First-principles data

MACE-MPA-0 (machine-learned potential) run on tetragonal Mg2HfPt3 (P4/mmm) finished: isotropic shear modulus μ (Hill approximation) = 40.06 GPa, Young's modulus (Voigt–Reuss–Hill average) = 109.6 GPa, elastic stiffness constant C11 = 161.6 GPa, elastic stiffness constant C12 = 142.6 GPa, elastic stiffness constant C13 = 107.1 GPa, elastic stiffness constant C33 = 204.6 GPa
r²SCAN run on trigonal Sb2AlP2As (P-3m1) finished: average volume per atom = 21 A^3/atom
GLLB-SC run on hexagonal BaO (P63/mmc), pressure: 2 GPa finished: calculated band gap = 5.1 eV; vs expt.: BaO (Fm-3m) at ambient pressure: band gap 3.8 eV
PBEsol run on L11 PtCu (R-3m) finished: ρab (phonon-limited, 300 K) = 2.739 micro-ohm cm, 300 K lattice-scattering resistivity along c = 4.760 micro-ohm cm, λep = 0.146, electron mean free path at 300 K = 28.15 nm